First-principles data

mTASK gives ordered Mg₀.₅Cd₀.₅Se₀.₅S₀.₅ (#25) a calculated energy gap of 2.25 eV. r2SCAN+rVV10 gives FrRuF₆ (#148) a magnetic moment of 0.38 μB per atom. DFT-r2SCAN predicts that Sc3Se2P2 (C2/m) has a formation energy from the elements of -1.57 eV/atom. DFT-PBEsol gives GaB₄N₃P₂ (#8) a formation energy from the elements of -0.47 eV/atom. DFT-r2SCAN gives RbNa₂BN₂ (#139) a V/N of 15.7 A^3/atom. DFT-PBEsol predicts that Ag₃Y₆Al₂In (#71) has an elastic Debye temperature θ_D of 261.9 K. PET-OMAD-S (machine-learned potential) predicts that ZnNbF₆ (#149) ((0001) biaxial strain, ε = +2.4%) has a minimum optical phonon frequency ω_min at the Γ point (imaginary modes negative) of 114.2 cm-1. r2SCAN+D3(BJ) predicts that monoclinic germanium monoarsenide has a V/N of 23.5 A^3/atom.